Relaxed structures from a DFT study of As on Al's site near the interface of Al2O3 on cation-terminated In0.5Ga0.5As(001)

They can include metastable forms and reference structures, such as a clean host or a free molecule. Learned potentials proposed many of the starting structures, and made any amorphous part.

A periodic cell (Al57As49Ga28H2In28O98), relaxed in r2SCAN:
262
Lattice="11.849 0 0 0 11.7451 0 0.4268 0.5867 31.418" pbc="T T T"
In 0.51 0.095 0.098
Ga 9.103 3.146 0.108
O 7.927 10.62 0.151
Ga 2.694 3.32 0.28
In 11.452 6.593 0.301
In 6.144 0.044 0.452
Ga 2.942 9.116 0.822
Ga 8.995 9.281 0.891
As 4.402 4.756 1.532
As 7.652 1.812 1.646
As 10.262 4.71 1.673
As 7.531 7.467 1.729
As 1.707 1.669 1.847
As 1.568 7.461 1.84
As 10.576 10.785 1.908
As 4.431 10.601 1.977
In 0.061 3.219 3.132
In 5.942 3.27 3.082
Ga 9.032 0.375 3.226
Ga 3.123 6.088 3.209
Ga 8.884 6.082 3.239
In 6.012 8.961 3.283
In 0.107 9.115 3.333
Ga 3.029 0.33 3.394
As 1.702 4.64 4.635
As 7.647 10.547 4.615
As 4.479 1.794 4.709
As 10.315 1.848 4.716
As 7.531 4.639 4.692
As 4.348 7.604 4.738
As 10.305 7.575 4.668
As 1.705 10.552 4.801
In 6.054 0.252 6.135
In 0.105 6.134 6.117
Ga 8.97 9.085 6.126
In 11.9 0.32 6.163
Ga 3.053 3.218 6.153
Ga 8.933 3.243 6.186
In 5.989 6.146 6.174
Ga 3.044 9.091 6.239
As 7.6 1.745 7.638
As 1.678 1.769 7.622
As 4.39 4.683 7.632
As 10.334 4.7 7.613
As 1.655 7.614 7.639
As 7.593 7.646 7.609
As 4.433 10.572 7.638
As 10.312 10.56 7.603
Ga 3.041 0.296 9.082
Ga 8.969 0.28 9.093
In 5.998 3.225 9.1
In 11.916 3.223 9.102
Ga 3.032 6.152 9.084
Ga 8.976 6.182 9.063
In 6 9.093 9.118
In 11.894 9.096 9.091
As 1.65 4.728 10.549
As 7.615 4.722 10.531
As 1.645 10.582 10.529
As 10.332 1.741 10.57
As 4.39 1.768 10.555
As 4.401 7.591 10.556
As 10.321 7.613 10.568
As 7.606 10.566 10.56
Ga 2.982 9.064 11.95
In 6.037 0.337 12.01
Ga 3.016 3.263 11.984
Ga 8.977 3.262 12.002
Ga 8.946 9.077 12.021
In 11.925 0.281 12.07
In 6.042 6.172 12.054
In 11.923 6.168 12.075
As 4.367 10.547 13.318
As 7.613 1.843 13.476
As 1.632 1.87 13.474
As 4.415 4.68 13.463
As 10.326 4.692 13.537
As 1.63 7.689 13.531
As 10.305 10.514 13.486
As 7.63 7.626 13.551
Ga 3.048 0.306 14.717
Ga 8.968 0.313 14.871
Ga 3.055 6.175 14.872
In 5.976 9.202 14.851
In 5.957 3.219 15.008
In 11.865 3.243 15.094
Ga 9.039 6.169 15.076
In 11.738 8.985 15.085
As 1.567 10.741 16.154
As 4.5 1.455 16.314
As 4.456 7.644 16.314
As 7.46 10.78 16.296
As 1.815 4.687 16.406
As 10.33 1.606 16.496
As 7.648 4.576 16.491
As 10.409 7.428 16.735
Ga 2.901 9.168 17.388
Ga 8.76 9.096 17.463
Ga 3.058 2.873 17.591
In 6.379 6.489 17.666
In 0.408 0.501 17.983
Ga 8.847 2.861 18.001
O 1.54 8.1 18.13
In 6.091 0.39 18.264
O 7.354 8.173 18.348
In 1.102 6.104 18.465
O 1.612 2.125 18.578
O 7.845 1.494 18.912
O 4.257 3.409 18.918
H 9.604 3.718 19.041
O 2.816 10.124 19.079
O 8.747 10.143 19.105
O 4.407 0.782 19.646
O 3.059 6.064 19.574
O 5.704 6.097 19.574
Al 1.367 9.047 19.594
Al 4.393 4.937 19.741
Al 7.215 9.284 19.735
O 5.74 10.282 19.651
O 11.498 9.304 19.828
O 0.727 4.566 19.851
O 11.715 11.709 19.92
Al 1.172 2.903 20.105
Al 10.199 10.588 20.101
Al 4.071 10.855 20.141
O 11.961 6.99 20.542
Al 4.41 2.371 20.594
Al 8.086 1.421 20.707
O 6.348 2.333 20.933
O 11.501 2.426 20.858
O 2.34 8.435 20.955
O 9.607 0.399 21.065
Al 3.094 6.894 21.113
O 2.575 2.89 21.15
Al 6.233 6.654 21.194
O 7.199 8.227 21.201
O 4.58 4.165 21.325
Al 0.517 5.517 21.305
Al 11.05 8.317 21.352
O 9.623 9.511 21.412
O 8.76 2.94 21.501
Al 11.486 0.759 21.573
O 7.31 5.366 21.575
O 3.255 10.709 21.811
Al 7.146 3.703 21.851
O 7.373 12.001 21.948
Al 10.419 3.264 22.006
O 4.612 6.937 21.988
O 2.151 5.714 22.113
O 4.367 1.345 22.205
O 11.018 4.903 22.229
O 1.271 0.912 22.409
Al 3.106 4.124 22.45
O 9.911 7.384 22.5
Al 8.522 8.544 22.474
O 0.362 9.092 22.518
Al 2.18 9.347 22.475
Al 6.051 1.257 22.595
Al 2.941 0.464 22.781
Al 9.006 11.502 22.807
O 10.877 11.466 23.014
O 11.098 2.385 23.36
O 6.662 2.862 23.372
Al 10.249 5.971 23.477
O 2.872 8.167 23.645
O 1.685 3.75 23.668
O 8.557 9.958 23.667
Al 1.068 2.063 23.813
O 4.216 4.829 23.795
Al 11.807 10.251 23.812
O 8.912 1.17 23.979
As 6.605 6.324 23.997
Al 3.746 6.629 23.957
O 7.627 7.738 23.965
O 1.769 10.4 24.059
O 9.044 4.964 24.161
O 6.214 0.598 24.381
O 2.847 1.282 24.371
O 11.74 6.343 24.441
Al 7.434 1.859 24.588
Al 1.187 5.12 24.75
Al 10.387 1.7 24.942
O 5.182 7.181 24.904
Al 2.375 9.091 25.084
Al 8.201 9.009 25.168
O 11.036 9.588 25.246
O 12.159 1.412 25.271
Al 5.092 4.41 25.253
O 6.772 5.051 25.331
O 2.605 6.012 25.301
O 6.402 9.639 25.489
O 9.507 7.59 25.577
Al 8.661 4.199 25.679
Al 11.404 7.761 25.673
Al 6.151 11.336 25.839
Al 3.708 1.39 25.9
O 10.315 3.335 25.876
O 4.726 2.884 26.013
O 7.86 2.626 26.063
O 1.242 8.319 26.175
O 9.798 0.524 26.309
O 1.094 4.319 26.348
Al 5.347 8.455 26.327
O 3.641 9.062 26.255
O 4.638 11.803 26.583
O 8.661 9.734 26.748
Al 10.344 10.525 26.73
O 4.575 5.26 26.841
Al 0.782 1.036 26.883
Al 2.66 5.127 27.046
Al 11.494 3.665 27.147
O 11.184 6.586 27.07
Al 9.414 6.672 27.071
O 6.748 7.457 27.052
O 12.132 11.166 27.113
O 2.441 1.471 27.159
O 6.995 12.126 27.222
O 8.78 5.059 27.254
Al 8.519 1.315 27.378
Al 2.561 8.153 27.515
Al 4.892 3.626 27.777
O 11.626 2.069 27.928
Al 5.74 6.258 27.975
O 1.982 6.496 28.022
O 4.315 7.592 28.041
Al 7.709 8.813 28.037
O 3.144 3.808 28.227
O 10.829 9.47 28.268
O 6.03 9.588 28.259
O 6.343 4.564 28.41
Al 5.444 12.122 28.358
Al 12.155 6.23 28.467
O 8.923 7.451 28.516
O 4.949 2.091 28.567
O 8.885 2.671 28.555
Al 8.087 4.217 28.705
O 11.81 4.515 28.727
O 1.958 9.503 28.695
Al 12.222 10.416 28.678
Al 3.11 1.943 28.799
O 9.274 12.058 28.847
O 3.741 11.879 29.15
Al 10.593 1.425 29.264
Al 5.19 8.483 29.329
Al 10.023 8.47 29.506
O 8.406 9.483 29.553
O 6.103 7.009 29.681
O 11.48 7.2 29.707
Al 3.047 10.445 29.739
Al 8.134 11.159 29.816
O 11.775 11.777 29.768
O 6.523 11.914 29.828
O 1.758 2.134 29.957
Al 0.673 3.542 30.064
O 8.342 4.753 30.424
O 4.174 9.276 30.494
O 10.919 2.694 30.598
H 4.156 3.263 30.721
O 1.524 4.662 31.105
O 10.472 8.812 31.216
O 2.175 10.748 31.232
In 6.94 6.211 31.407

A periodic cell (Al57As49Ga28H2In28O98, charge +1, net moment 1 μB), relaxed in r2SCAN:
262
Lattice="11.849 0 0 0 11.7451 0 0.4268 0.5867 31.418" pbc="T T T"
In 6.537 5.66 0.036
In 0.499 0.122 0.104
Ga 9.106 3.138 0.101
O 7.886 10.629 0.164
Ga 2.69 3.314 0.26
In 11.429 6.641 0.297
In 6.129 0.094 0.46
Ga 2.934 9.189 0.889
Ga 8.982 9.307 0.875
As 4.398 4.766 1.524
As 7.661 1.829 1.668
As 10.27 4.726 1.664
As 1.563 7.485 1.843
As 7.55 7.489 1.762
As 1.709 1.687 1.858
As 10.566 10.803 1.906
As 4.443 10.658 2.03
In 0.064 3.244 3.122
In 5.94 3.292 3.077
Ga 9.033 0.391 3.234
Ga 3.119 6.099 3.196
Ga 8.902 6.089 3.249
In 6.019 8.985 3.291
In 0.102 9.132 3.326
Ga 3.027 0.366 3.42
As 1.705 4.655 4.636
As 7.653 10.562 4.628
As 4.482 1.827 4.725
As 10.323 1.868 4.715
As 7.536 4.649 4.694
As 4.347 7.617 4.731
As 10.31 7.594 4.676
As 1.702 10.563 4.803
In 6.054 0.267 6.133
In 0.111 6.147 6.114
Ga 8.973 9.096 6.135
In 11.9 0.334 6.158
Ga 3.054 3.24 6.162
Ga 8.936 3.252 6.187
In 5.99 6.16 6.163
Ga 3.043 9.098 6.237
As 1.681 1.776 7.618
As 7.604 1.751 7.638
As 4.394 4.703 7.632
As 10.335 4.714 7.609
As 1.66 7.619 7.639
As 7.592 7.65 7.606
As 4.432 10.585 7.632
As 10.317 10.575 7.603
Ga 3.042 0.301 9.085
Ga 8.973 0.284 9.098
In 6.002 3.233 9.094
In 11.919 3.231 9.093
Ga 3.035 6.158 9.093
Ga 8.974 6.186 9.067
In 6.001 9.099 9.11
In 11.897 9.102 9.085
As 4.392 1.778 10.547
As 1.652 4.727 10.546
As 7.612 4.724 10.53
As 1.644 10.585 10.525
As 10.335 1.752 10.561
As 4.403 7.602 10.551
As 10.324 7.621 10.559
As 7.606 10.566 10.554
In 6.04 0.34 12.004
Ga 3.018 3.26 11.991
Ga 8.979 3.263 12.002
Ga 2.98 9.062 11.951
Ga 8.948 9.075 12.023
In 11.925 0.285 12.066
In 6.038 6.174 12.055
In 11.922 6.168 12.069
As 4.369 10.548 13.3
As 7.616 1.841 13.464
As 1.634 1.863 13.47
As 4.409 4.683 13.46
As 10.331 4.69 13.525
As 7.633 7.621 13.543
As 1.63 7.683 13.521
As 10.306 10.517 13.475
Ga 3.052 0.291 14.717
In 5.974 9.199 14.839
Ga 8.969 0.311 14.872
Ga 3.041 6.165 14.885
In 5.964 3.221 14.998
In 11.871 3.24 15.09
Ga 9.041 6.155 15.073
In 11.746 8.986 15.074
As 1.576 10.723 16.153
As 4.511 1.451 16.286
As 4.458 7.637 16.295
As 7.452 10.777 16.28
As 1.792 4.69 16.419
As 10.347 1.594 16.478
As 7.659 4.562 16.48
As 10.41 7.435 16.711
Ga 2.904 9.14 17.387
Ga 8.762 9.093 17.452
Ga 3.052 2.856 17.565
In 6.387 6.482 17.637
In 0.412 0.476 17.983
Ga 8.87 2.835 17.991
O 1.549 8.074 18.139
In 6.094 0.379 18.268
O 7.356 8.167 18.324
In 1.082 6.085 18.517
O 1.617 2.103 18.557
O 7.89 1.444 18.876
O 4.264 3.375 18.876
H 9.623 3.715 19.014
O 2.834 10.098 19.074
O 8.767 10.123 19.091
O 3.065 6.02 19.549
O 5.699 6.078 19.533
O 4.392 0.747 19.605
Al 1.393 9.04 19.597
O 5.755 10.269 19.646
Al 4.405 4.896 19.706
Al 7.229 9.269 19.723
O 11.521 9.251 19.834
O 0.731 4.522 19.888
O 11.747 11.654 19.914
Al 1.197 2.86 20.099
Al 10.224 10.54 20.097
Al 4.081 10.827 20.145
Al 4.424 2.324 20.56
O 11.962 6.924 20.566
Al 8.118 1.358 20.677
O 6.358 2.253 20.848
O 11.526 2.367 20.831
O 2.359 8.402 20.952
O 2.607 2.84 21.133
Al 6.246 6.628 21.145
Al 3.105 6.855 21.08
O 9.641 12.098 21.057
O 7.209 8.189 21.167
O 4.63 4.105 21.274
O 8.766 2.909 21.431
Al 0.523 5.459 21.353
Al 11.072 8.278 21.358
O 9.632 9.457 21.393
O 7.334 5.32 21.482
Al 11.507 0.706 21.583
Al 7.11 3.641 21.738
O 3.267 10.677 21.816
Al 10.426 3.2 21.949
O 7.398 11.938 21.907
O 4.635 6.873 21.958
O 2.186 5.677 22.101
O 4.396 1.295 22.171
O 10.988 4.851 22.273
O 1.286 0.863 22.412
Al 3.144 4.06 22.441
O 9.922 7.343 22.495
Al 8.52 8.498 22.455
O 0.387 9.04 22.53
Al 2.21 9.303 22.493
Al 6.08 1.193 22.564
Al 2.967 0.447 22.784
Al 9.028 11.446 22.796
O 10.902 11.396 23.01
O 11.078 2.324 23.319
O 6.734 2.8 23.28
Al 10.281 5.975 23.503
O 1.653 3.722 23.618
O 2.928 8.103 23.627
O 8.561 9.902 23.641
O 4.241 4.746 23.717
Al 1.071 2.032 23.802
Al 3.814 6.542 23.795
Al 11.844 10.199 23.835
As 7.087 5.924 23.933
O 7.626 7.644 23.91
O 8.916 1.112 23.955
O 1.81 10.308 24.1
O 8.885 5.132 24.223
O 6.218 0.557 24.347
O 2.853 1.307 24.352
O 11.75 6.303 24.468
Al 7.434 1.817 24.551
Al 1.213 5.067 24.746
O 5.192 6.862 24.847
Al 10.363 1.676 24.931
Al 8.219 8.948 25.132
Al 2.423 8.962 25.108
O 12.137 1.424 25.262
Al 4.992 4.727 25.332
O 2.661 5.902 25.267
O 11.034 9.549 25.255
O 6.384 9.586 25.395
O 6.81 4.927 25.465
O 9.494 7.551 25.575
Al 11.42 7.747 25.717
O 10.271 3.383 25.813
Al 8.575 4.158 25.786
Al 6.123 11.291 25.817
Al 3.728 1.495 25.888
O 7.861 2.545 26.039
O 4.639 3.077 26.009
Al 5.393 8.239 25.959
O 1.262 8.282 26.217
O 9.781 0.515 26.31
O 1.061 4.29 26.344
O 3.724 8.817 26.264
O 4.619 11.84 26.525
O 8.621 9.713 26.715
Al 10.319 10.514 26.721
Al 0.779 1.04 26.869
O 4.511 5.386 26.994
O 2.43 1.493 27.135
Al 11.447 3.667 27.132
Al 2.618 5.099 27.074
O 11.155 6.573 27.088
Al 9.394 6.675 27.101
O 6.571 7.525 27.124
O 12.124 11.169 27.097
O 6.986 12.065 27.206
O 8.765 5.062 27.314
Al 8.48 1.302 27.392
Al 2.609 8.105 27.627
Al 4.866 3.678 27.8
O 11.58 2.062 27.9
O 1.93 6.46 28.023
Al 7.633 8.874 28.058
Al 5.602 6.369 28.167
O 10.829 9.456 28.237
O 3.107 3.801 28.265
O 4.175 7.597 28.443
Al 5.447 12.091 28.353
O 4.939 2.088 28.492
O 8.729 2.69 28.539
O 6.266 4.652 28.528
Al 12.119 6.215 28.487
O 8.86 7.491 28.5
O 6.051 9.76 28.454
Al 12.23 10.397 28.649
O 11.774 4.498 28.723
O 1.967 9.514 28.729
Al 3.108 1.937 28.777
Al 8.004 4.248 28.762
O 9.271 12.083 28.858
O 3.731 11.89 29.145
Al 10.642 1.363 29.271
Al 9.989 8.495 29.489
Al 5.208 8.604 29.456
O 8.44 9.536 29.542
O 11.428 7.194 29.71
O 6.2 7.156 29.775
Al 3.036 10.477 29.789
Al 8.102 11.196 29.82
O 11.792 11.745 29.762
O 6.54 12.046 29.844
O 1.741 2.113 29.943
Al 0.669 3.531 30.043
O 8.337 4.774 30.469
O 10.912 2.668 30.584
O 4.199 9.402 30.622
H 4.165 3.236 30.729
O 1.514 4.64 31.099
O 10.461 8.84 31.205
O 2.159 10.789 31.28

A periodic cell (Al57As49Ga28H2In28O98, charge +1, net moment 1 μB), relaxed in r2SCAN:
262
Lattice="11.849 0 0 0 11.7451 0 0.4268 0.5867 31.418" pbc="T T T"
In 6.522 5.581 0.032
In 0.45 0.06 0.077
O 7.884 10.538 0.082
Ga 9.134 3.114 0.154
Ga 2.685 3.229 0.281
In 11.411 6.638 0.331
In 6.162 0.031 0.424
Ga 2.948 9.138 0.814
Ga 8.99 9.263 0.861
As 4.396 4.692 1.523
As 7.665 1.778 1.659
As 10.293 4.697 1.692
As 7.557 7.439 1.736
As 1.586 7.46 1.823
As 1.676 1.614 1.856
As 10.56 10.754 1.907
As 4.454 10.6 1.973
In 5.95 3.238 3.093
Ga 9.04 0.352 3.246
In 0.085 3.201 3.151
Ga 3.133 6.066 3.193
Ga 8.902 6.054 3.258
In 6.028 8.948 3.277
In 0.121 9.099 3.332
Ga 3.036 0.311 3.395
As 1.723 4.628 4.644
As 7.659 10.524 4.629
As 4.484 1.771 4.719
As 10.329 1.83 4.726
As 7.54 4.613 4.701
As 4.364 7.581 4.727
As 10.323 7.559 4.675
As 1.717 10.532 4.806
In 6.066 0.235 6.143
In 0.124 6.121 6.125
Ga 8.99 9.067 6.136
In 11.92 0.306 6.172
Ga 3.074 3.207 6.163
Ga 8.947 3.222 6.197
In 6.003 6.132 6.177
Ga 3.06 9.068 6.236
As 1.699 1.756 7.632
As 4.412 4.67 7.646
As 10.35 4.684 7.621
As 1.679 7.595 7.649
As 7.612 7.628 7.617
As 10.334 10.544 7.615
As 4.447 10.552 7.643
As 7.617 1.725 7.651
Ga 3.066 0.282 9.088
Ga 8.991 0.263 9.101
In 6.023 3.213 9.11
In 11.94 3.216 9.107
Ga 3.055 6.138 9.099
Ga 8.996 6.168 9.072
In 6.024 9.083 9.12
In 11.925 9.084 9.096
As 7.634 4.715 10.549
As 1.674 10.57 10.543
As 10.356 1.73 10.575
As 4.419 1.752 10.569
As 1.673 4.715 10.568
As 4.428 7.586 10.57
As 10.351 7.602 10.577
As 7.627 10.552 10.577
In 6.065 0.325 12.03
Ga 3.044 3.246 11.992
Ga 9.006 3.253 12.002
Ga 3.021 9.065 11.964
Ga 8.977 9.062 12.023
In 11.952 0.276 12.071
In 6.057 6.164 12.07
In 11.954 6.168 12.089
As 4.407 10.532 13.359
As 1.669 1.845 13.482
As 7.646 1.844 13.487
As 4.419 4.681 13.481
As 10.375 4.662 13.546
As 10.322 10.514 13.493
As 7.662 7.617 13.57
As 1.684 7.676 13.55
Ga 3.085 0.301 14.744
Ga 9.013 0.332 14.883
Ga 3.067 6.15 14.93
In 6.007 9.175 14.892
In 5.982 3.23 14.994
Ga 9.024 6.094 15.041
In 11.962 3.255 15.106
In 11.828 9.037 15.052
As 1.62 10.741 16.214
As 4.497 1.528 16.325
As 7.474 10.818 16.301
As 4.524 7.591 16.372
As 10.394 1.62 16.493
As 7.659 4.578 16.515
As 1.771 4.773 16.502
As 10.376 7.487 16.654
Ga 2.917 9.075 17.384
Ga 8.782 9.174 17.482
Ga 3.088 2.984 17.626
In 6.457 6.493 17.782
In 0.459 0.551 18.025
Ga 8.91 2.88 17.978
O 1.551 8.023 18.154
In 6.095 0.476 18.251
In 0.416 6.253 18.285
O 7.396 8.227 18.378
O 1.646 2.196 18.596
O 7.876 1.562 18.908
O 4.384 3.383 18.942
H 9.67 3.758 19.008
O 2.843 10.07 19.062
O 8.794 10.222 19.127
O 3.567 6.115 19.443
Al 1.377 9.059 19.547
O 4.347 0.758 19.583
Al 7.255 9.384 19.723
O 5.752 10.307 19.67
O 0.726 4.716 19.761
Al 4.706 4.882 19.767
O 6.243 5.822 19.828
O 11.531 9.4 19.81
O 11.698 11.841 19.972
Al 1.177 3.054 20.065
Al 10.248 10.713 20.111
Al 4.067 10.841 20.115
O 11.732 7.005 20.448
Al 4.385 2.304 20.553
Al 8.046 1.561 20.716
O 11.492 2.607 20.826
O 6.295 2.267 20.873
Al 3.145 6.887 20.89
O 2.273 8.37 20.914
O 9.621 0.579 21.123
O 2.649 3.042 21.068
O 7.316 8.288 21.159
Al 0.435 5.591 21.265
Al 6.331 6.814 21.308
Al 11.037 8.389 21.322
O 4.832 4.12 21.385
O 9.679 9.638 21.439
O 8.582 3.188 21.498
Al 11.454 0.948 21.637
O 3.226 10.666 21.776
Al 6.726 3.741 21.897
O 2.153 5.748 21.865
O 4.67 7.161 21.859
O 7.375 12 21.871
Al 10.323 3.384 21.966
O 4.324 1.258 22.143
O 10.957 5.002 22.315
O 1.287 0.981 22.356
Al 3.097 4.236 22.392
Al 2.167 9.314 22.425
O 6.955 5.554 22.472
O 9.933 7.453 22.532
Al 8.586 8.645 22.465
O 0.364 9.102 22.49
Al 6.007 1.151 22.555
Al 8.989 11.59 22.761
Al 2.906 12.154 22.789
O 10.859 11.519 23.114
O 11.068 2.349 23.23
O 6.534 2.744 23.328
O 1.723 3.773 23.622
O 4.138 5.105 23.579
Al 4.114 6.896 23.57
O 2.918 8.188 23.615
O 8.474 10.082 23.617
Al 10.314 6.145 23.692
Al 1.114 2.087 23.785
O 7.539 7.855 23.776
Al 11.807 10.236 23.799
O 8.846 1.246 23.922
O 1.78 10.403 24.024
O 8.886 4.965 24.209
As 7.287 5.976 24.248
O 6.189 0.501 24.327
O 2.825 1.317 24.339
O 11.989 6.286 24.428
Al 7.333 1.832 24.567
Al 10.394 1.564 24.819
Al 1.342 5.024 24.851
O 5.087 7.026 24.998
Al 7.851 9.185 24.991
Al 2.426 9.11 25.068
O 12.158 1.398 25.205
O 6.499 4.731 25.179
O 11.083 9.436 25.196
Al 4.604 4.982 25.335
O 9.758 7.114 25.28
O 6.195 9.629 25.463
O 2.819 5.638 25.564
Al 11.569 7.653 25.647
O 10.344 3.244 25.78
Al 8.742 3.981 25.77
Al 5.994 11.337 25.82
Al 3.643 1.584 25.885
O 4.461 3.185 25.973
O 7.83 2.509 26.074
O 1.352 8.228 26.137
O 9.766 12.128 26.197
Al 5.244 8.315 26.332
O 3.64 9.137 26.271
O 1.035 4.245 26.423
O 8.663 9.488 26.538
O 4.565 11.963 26.541
Al 10.346 10.391 26.622
Al 0.759 0.999 26.834
Al 9.516 6.589 26.964
O 6.719 7.403 27.044
O 12.127 11.112 27.031
O 11.27 6.608 27.106
O 2.38 1.519 27.153
Al 11.448 3.585 27.167
O 8.847 4.977 27.218
O 4.592 5.368 27.159
O 6.966 12.024 27.165
Al 8.513 1.183 27.327
Al 2.62 5.057 27.272
Al 2.576 8.157 27.55
Al 4.913 3.663 27.752
O 11.559 1.981 27.884
Al 7.722 8.722 27.953
Al 5.827 6.237 28.109
O 1.974 6.5 28.139
O 4.318 7.709 28.056
O 10.816 9.415 28.184
O 6.126 9.597 28.284
Al 5.429 12.143 28.333
O 3.147 3.771 28.371
O 6.446 4.522 28.444
O 8.959 7.388 28.377
O 4.962 2.101 28.484
O 8.949 2.597 28.486
Al 12.148 6.181 28.54
Al 12.182 10.402 28.626
Al 8.156 4.148 28.733
O 11.768 4.456 28.746
O 1.924 9.511 28.69
Al 3.101 1.935 28.798
O 9.225 11.974 28.781
O 3.739 11.884 29.119
Al 10.524 1.378 29.236
Al 5.228 8.539 29.34
Al 10.02 8.414 29.448
O 8.437 9.405 29.461
O 6.113 7.034 29.73
O 11.406 7.134 29.741
Al 3.025 10.459 29.726
Al 8.075 11.065 29.749
O 11.713 11.729 29.731
O 6.515 11.926 29.791
O 1.717 2.06 29.945
Al 0.651 3.475 30.081
O 8.403 4.705 30.432
O 4.182 9.32 30.485
O 10.894 2.625 30.596
H 4.156 3.116 30.765
O 1.526 4.586 31.1
O 10.47 8.834 31.159
O 2.17 10.758 31.225
